Simulation summary

La4N2Se3 (C2/c, No. 15) by r2SCAN+rVV10 -> elastic constant C46 5.4 GPa
CaZnGa (C2/m, No. 12) by r²SCAN -> elastic constant C44 42.1 GPa, elastic constant C55 34.2 GPa, elastic constant C66 47.8 GPa, elastic constant C15 1.4 GPa, elastic constant C25 9.2 GPa, elastic constant C35 0.6 GPa